Simulation summary

amorphous MoO3 with an OH density of 4.1 nm⁻², as a model of native Mo oxide, reaction O-H* + MoO2Cl2 → O-MoO2Cl* + HCl at a full inhibitor layer of aniline (bound by aniline + OH* → C6H6N* + H2O; 2.7 per nm²), in-plane cell area 1.46 nm², pressure of the gas 10 Pa by transition-state theory on r²SCAN+rVV10 (remark: not checked against measurements; from a constrained structure, not a true saddle; one patch of a glass that a learned potential made; with estimated vibrations) => log10 of the net rate per site in s⁻¹, ignoring competing reactions (250 °C) -1.3, log10 of the net rate per site in s⁻¹, ignoring competing reactions (400 °C) -1.2, log10 of the net rate per site in s⁻¹, ignoring competing reactions (550 °C) -1.1
amorphous SiO2 with a surface Si-CH3 density of 4.1 nm⁻², C atom (in a molecule with no bond to the surface; bonded to 3 H and N; one of 4 alike) of intact adsorbed Hf(NEtMe)4, θ = 0.69 nm⁻² by HSE06 ΔSCF on r²SCAN+rVV10 geometries (remark: its lab check passed, but had no case like this; one small patch, and a learned potential made the glass) => core-level C 1s binding energy (from the vacuum level of the adsorbate-free surface, calibrated to one measured line) 290.11 eV
the reaction AlH3F* → AlH2F* + H* on Al-terminated Al3Ta(110) by rev-vdW-DF2 (remark: this method puts whole depositions too far uphill) => reaction energy (each species adsorbed separately) 0.07 eV
wurtzite GaN in P63mc, Ge on Ga's site next to a vacancy of Ga, charge -1, spin 1/2, about Cs symmetry, nucleus: N with 3 Ga at 1.92 Å, with the most spin by r²SCAN on HSE06 geometries (remark: in a test radical the isotropic part was over 25% off the all-electron value) => isotropic ¹⁴N hyperfine coupling a 60.3 MHz, axial ¹⁴N hyperfine coupling b (A∥ = a + 2b) 36.5 MHz
Si DB backed by three Si atoms near the Si(001)/HfO2 interface, 0.6 Å into the Si from interface 1, the upper (001) face of Si against HfO2, total charge 0, reaction: among the atoms of Si• + HF, a step that breaks Si-Si, Hf-F and O-H and forms Si-F, Si-H and O-Hf by RPBE (remark: one path at one site in one model; an end point may not be fully relaxed; not checked against measurements) => energy of the initial state relative to the neutral dangling bond alone and HF in the gas -0.21 eV, reaction energy from separated reactants to separated products 0.95 eV
an isolated pair of neutral V and Tl atoms, lowest electronic state found, head-on collision, by centre-of-mass energy by scalar-relativistic r²SCAN (remark: not checked against measurements) => distance of closest approach (at 300 eV) 0.886 Å, distance of closest approach (at 1000 eV) 0.651 Å, distance of closest approach (at 3000 eV) 0.4661 Å
NH2/NH-terminated β-Si3N4(0001) (6.0 NH2/nm², 6.0 NH/nm²), etch step (*N)2(*NH)SiBr + HF(g) + H2O(g) → (*N)2SiBrF···*NH2 + H2O(g) (HF adding across the Si-N back bond (to *NH), with H2O as the proton's relay), 1.50 nm² supercell by HSE06-D3(BJ)//r²SCAN+rVV10 (remark: r2SCAN+rVV10 missed its lab check on barriers; other bonds change too; the product isn't quite the equation's) => reverse barrier (from the adsorbed products) 2.19 eV
ligand-elimination step Ru(C2H5)* + H* → Ru* + C2H6* on Ru(10-15) by rev-vdW-DF2 (remark: this method puts whole depositions too far uphill) => reaction energy (each species adsorbed separately) 0.50 eV
amorphous Al2O3 film surface with an areal OH density of 7.2/nm², reaction OH* + aniline → NHPh* + H2O, in-plane cell area 1.11 nm², pressure of the gas 10 Pa by transition-state theory on rev-vdW-DF2//r²SCAN+rVV10 (remark: this method missed its lab check on sticking probabilities; one patch of a glass that a learned potential made; the slab has a lower form) => Arrhenius activation energy of the reaction from the adsorbed state (250 °C) 1.42 eV, log10 of the rate constant of the reaction from the adsorbed state in s⁻¹ (250 °C) -1.1, log10 of the reverse rate constant in s⁻¹ (250 °C) 8.2, log10 of the reaction probability per collision (250 °C) -7.7
aluminum nitride (AlN) in P6_3mc, wurtzite, uniaxial strain perpendicular to the (10-10) plane, in-plane lattice parameters fixed by HSE06 on r²SCAN geometries (remark: on a coarse k-mesh that may miss the band edges) => band gap (at r2SCAN's highest stress) 3.57 eV
a-InGaZnO (In:Ga:Zn = 5:1:6), H atom (neighbours In at 1.89 Å (which has 5 O), In at 2.00 Å (5 O), In at 2.18 Å (5 O); nearest O at 2.51 and 2.53 Å) at interstitial H (charge -1; as H on metal; nearest metals In at 1.9 Å, In at 2.0 Å, In at 2.2 Å, Zn at 2.9 Å and In at 3.5 Å) by HSE06 on r²SCAN geometries (remark: such values missed their lab check, which had only other elements; a learned potential made the glass; usually not the lowest form at this charge; includes a lasting rearrangement of the glass) => quadrupole coupling C_Q of ²H 0.050 MHz, field-gradient asymmetry η 0.65
hydroxylated m-ZrO2(-111), bridging OH coverage 4.5 nm⁻², reaction MoCl5 → MoCl4* + Cl* at a full inhibitor layer of acetic acid (bound by AcOH + OH* → C2H3O2* + H2O; 4.5 per nm²), in-plane cell area 1.33 nm², pressure of the gas 10 Pa by transition-state theory on rev-vdW-DF2//r²SCAN+rVV10 (remark: not checked against measurements; a higher saddle may lie on the way; a surface atom is drawn up, over an unknown barrier; an unconfirmed saddle; other bonds change too; with estimated vibrations) => log10 of the reverse rate constant in s⁻¹ (400 °C) -0.3
gas-phase transition state leading from Pt(PF3)3 and H2 to the oxidative-addition product PtH2(PF3)3, reaction step 2 of 2 on the singlet potential energy surface by ωB97X-D3(BJ) => magnitude of the imaginary frequency 719 cm-1, total Hirshfeld charge on the first reactant's atoms 0.06 e
TiO2 rutile with mixed substitutional and interstitial Ga doping (3 Ti-site Ga and 1 Ga_i per 16 f.u.), lowest-energy configuration found, zero stress, space group P1 by r²SCAN+rVV10 (remark: not checked against measurements; the rutile cell can't hold a distortion that may lower it) => share of O in the valence band edge 0.98, share of Ti in the conduction band edge 0.91, share of O in the conduction band edge 0.06
bare molybdenum(110), reaction Mo(NMe2)4 → C8H23MoN4* + H* (by C-H scission; Mo(NMe2)4 = tetrakis(dimethylamido)molybdenum) at a full inhibitor layer of aniline (bound by aniline → C6H6N* + ½ H2; 2.6 per nm²), less one molecule per cell,, 1.54 nm² surface unit cell by r²SCAN+rVV10 (remark: not checked against measurements; its electronic state is in doubt) => activation barrier (from the adsorbed state) 0.61 eV
rhodium (Rh) in Fm-3m, free-standing 1.35 nm thick (110) film, 10 monolayers, 300 K, transport along [1-10] by RPBE on rescaled r²SCAN geometries (remark: not checked against measurements; functionals differ widely on its moments) => ballistic conductance per width 28.5 G₀/nm, ballistic conductance per cross-sectional area 1.62 ×10¹⁵ S/m², ratio to the bulk's ballistic conductance per area 0.716, ratio to the bulk's conductivity (at the same constant relaxation time) 0.543
oxidation of the Ga–P bond in Ga(OH)2(H2O)-PH2 (a cluster model of GaP) by aqueous H2O2 in the presence of H3O⁺, 3 extra waters included explicitly, relative to the preassociated etchant at 1 M, multistep oxidation path by ωB97M-V/SMD//B3LYP-D4 (remark: this method missed its lab check; includes the metal's uptake of water; the metal may hold too few waters) => Gibbs energy of the reactant complex relative to the separated reactants (25 °C) -33.2 kJ/mol, Gibbs energy of the first intermediate relative to the separated reactants (with the bond whole and no new group other than water on the metal after the oxidant has split, 25 °C) -351.9 kJ/mol, Gibbs energy of the second transition state relative to the separated reactants (H transfer, 25 °C) -347.5 kJ/mol, Gibbs energy of the second intermediate relative to the separated reactants (with the bond whole and no new group other than water on the metal after the oxidant has split, 25 °C) -357.6 kJ/mol, Gibbs energy of the third transition state relative to the separated reactants (Ga-O forms, 25 °C) -345.5 kJ/mol, Gibbs energy of the third intermediate relative to the separated reactants (with the bond whole and a new group other than water on the metal after the oxidant has split, 25 °C) -360.8 kJ/mol
Ce(C2HO4)(H2O)7²⁺ (aq), capped square antiprismatic, doublet, ligand bound by 2 carboxyl O, protonated at carboxyl O; ligand, in any protonation state: oxalate by ωB97M-V/SMD//B3LYP-D4 with no outer waters => HOMO energy -9.172 eV, LUMO energy (may be a diffuse state) 0.254 eV, continuum solvation energy -1016.6 kJ/mol, dipole moment (about the center of mass) 22.86 D
Nd-substituted wurtzite GaN (8.33% cation-site substitution), cell and ions relaxed to zero stress, one Ga44Nd4N48 SQS cell, single ferroelectric domain by LDA (remark: not checked against measurements) => elastic constant C11 314 GPa, elastic constant C12 136 GPa, elastic constant C13 110 GPa, elastic constant C33 339 GPa, elastic constant C44 82 GPa
the gas-phase dissociative electron attachment e⁻ + MoCpCl(CO)2 → MoCp(CO)2 + Cl⁻ by ωB97M-V//ωB97X-D3(BJ) (remark: not checked against measurements; a ground state's spin is unsure) => thermochemical threshold energy at 0 K 0.37 eV
amorphous InGaZnO4, O atom (bonded to 1 In, 1 Ga and 2 Zn; 2.49 Å from the defect) at an O vacancy holding one H (charge -1; as H on metal; the missing O was bonded to 2 In and 2 Zn; nearest metals Zn at 1.6 Å, Zn at 2.2 Å, In at 2.3 Å, In at 2.6 Å and Zn at 3.1 Å) by HSE06 on r²SCAN geometries (remark: such values missed their lab check; a learned potential made the glass; it may ionize in a larger cell; metals trap two of the electrons, and in HSE06 such forms are almost never as stable as charge +1; includes a lasting rearrangement of the glass) => quadrupole coupling C_Q of ¹⁷O 1.50 MHz
gaseous CF3C(O)CCOH by PBE0-D3(BJ) => longest C-F distance 1.34 Å
gas-phase abstraction Pt(CH3)2(cod) + H → Pt(CH2)(CH3)(cod) + H2, cod: 1,5-cyclooctadiene by transition-state theory with Eckart tunneling on r²SCAN-D4//ωB97X-D3(BJ) (remark: not checked against measurements) => log10 of the rate constant in cm³ molecule⁻¹ s⁻¹ (100 °C, high-pressure limit) -10.3, log10 of the rate constant in cm³ molecule⁻¹ s⁻¹ (200 °C, high-pressure limit) -10.3, log10 of the rate constant in cm³ molecule⁻¹ s⁻¹ (300 °C, high-pressure limit) -10.3, log10 of the rate constant in cm³ molecule⁻¹ s⁻¹ (400 °C, high-pressure limit) -10.3
Nb on Mo's site in free-standing monolayer 2H-MoTe2 by r²SCAN+rVV10 => most stable charge with Fermi level in mid gap -1 e
layered hexagonal (held flat) AlN with Er on 8.33% of the cation sites, stress-free, one quasi-random Al44Er4N48 cell by r2SCAN (remark: not checked against measurements) => energy relative to the wurtzite phase 223.6 meV per formula unit
magnesium- and hafnium-codoped wurtzite AlN, with 12.5% and 12.5% of cation sites occupied, respectively, cell and ions relaxed to zero stress, one Al36Mg6Hf6N48 SQS cell, single ferroelectric domain by LDA (remark: the same calculation in r2SCAN+rVV10 missed its lab check) => piezoelectric constant d33 19.2 pm/V, piezoelectric constant d31 -6.8 pm/V, piezoelectric constant d15 -2.9 pm/V, piezoelectric constant d33,f of a clamped film (along c) 11.61 pm/V
5-layer stack of MoS2 in AbA CaC BcB CaC AcA stacking, registry given bottom first, anions in caps by rev-vdW-DF2 (remark: not checked against measurements) => lattice constant (fixed at the lone layer's) 3.163 Å, interlayer binding energy (per interface) 22.69 meV/Å², electrostatic potential step (vacuum above minus below) 62.9 mV, out-of-plane 2D polarization (positive upward) 0.557 pC/m
zincblende ZnS(110) surface with one H2S adsorbed per surface Zn atom and 1/3 of the molecules dissociated to SH + H, band of the S-H stretch of SH2 bonded to Zn (the 5th highest in wavenumber of 6 such; one mode per cell), 1.2 nm² supercell by PBEsol => harmonic wavenumber 2075 cm-1
Ruddlesden-Popper Sr3Hf2O7, stress-free by PBEsol (remark: not checked against measurements) => energy relative to 2 perovskite SrHfO3 + 1 rock-salt SrO 62.0 meV per formula unit
MgCu2-type LaAl2 by TASK (remark: not checked against measurements) => Fermi surface area summed over both spins 17.2 Å⁻², mean Fermi velocity 5.39 ×10⁵ m/s, density of states at the Fermi level 0.508 states/(eV atom)
AlMe3 adsorbed on aminated monoclinic HfO2(001), with 3.8 bridging NH2 and 3.8 bridging OH per nm², adsorbed as the whole molecule, 0.95 per square nanometre by HSE06-D3//r²SCAN+rVV10 (remark: not checked against measurements; counts from the monomer, though the vapour can be largely dimers; the surface is metastable, as it has a lower form) => adsorption energy (negative if bound) -1.73 eV
product complex of the gas-phase silylation Rh(EtCp)(CO)2 + SiH4 → Rh(SiH3)(CO)2 + EtCpH, singlet; EtCpH: 1-ethylcyclopentadiene by ωB97X-D3(BJ) => entropy at 298 K and 1 bar relative to the separated reactants -160.5 J/(mol K), total Hirshfeld charge on the first reactant's atoms 0.15 e